Computed values

Task: estimate the r²SCAN result for diffusion of the Si vacancy along the coincidence interface of tetragonal MoSi2(110) with Si-terminated 3C-SiC(111) (commensurate 4:9 interface supercell, rotated 0.1°, SiC strained -2%/-2.3%) (remark: this method missed its lab check; an idealized interface).
Answer: segregation energy referenced to the identical defect in bulk MoSi2 (negative values favor segregation) -0.69 eV

Task: estimate the PBEsol result for diffusion of the pair of substitutional B and a vacancy on Si sites along the coincidence interface of tetragonal MoSi2(110) with Ta-terminated WC-type TaN(0001) (commensurate 4:9 interface supercell, rotated 0.1°, TaN strained 2.8%/2.5%) (remark: the same calculation in r2SCAN missed its lab check; an idealized interface).
Answer: segregation energy referenced to the identical defect in bulk MoSi2 (negative values favor segregation) -2.32 eV